Computed values

At the r2SCAN + transition-state theory with r2SCAN vibrations level, the silicon vacancy on the (103)-oriented surface of C11b-structured MoSi$_2$ with both Mo and Si in the terminating layer (ideal bulk termination) (remark: this method missed its lab check on pure metals' adatoms; may include the magnetism of the slab's underside; uses lower magnetic states in which it wasn't relaxed; this ideal face wouldn't be stable in equilibrium; may not be converged with the cell's size) shows a log10 of the surface mass-transport diffusivity δD (cm³/s) at 100 °C along [010], stoichiometric crystal of -41.0, a log10 of the surface mass-transport diffusivity δD (cm³/s) at 300 °C along [010], stoichiometric crystal of -30.3 and a log10 of the surface mass-transport diffusivity δD (cm³/s) at 400 °C along [010], stoichiometric crystal of -27.3.